At the r2SCAN+rVV10 on r2SCAN geometries level, cleavage fracture on a (100) plane decorated with Re_Mo substitutional defects in molybdenum (Im-3m) (rhenium sheet concentration 2.52/nm², equivalent to 1 in every 4 primitive planar cells, neutral supercell, split at an interlayer distance of 1.58 Å) (remark: not checked against measurements; r2SCAN probably overstates the clean faces' magnetism) shows a relaxed work of separation W_sep (both surfaces combined) of 7.54 J/m2.

At the PBEsol on rescaled r2SCAN geometries level, cleavage fracture on a (111) plane decorated with Bi_Cu substitutional defects in copper (Fm-3m) (Bi coverage of the plane 18.09 atoms nm⁻² or 1 per primitive 1×1 cell, no net cell charge, cleavage through a 2.06 Å interlayer gap) (remark: not checked against measurements; the guests by themselves already part the crystal) shows a relaxed work of separation W_sep (both surfaces combined) of 1.19 J/m2.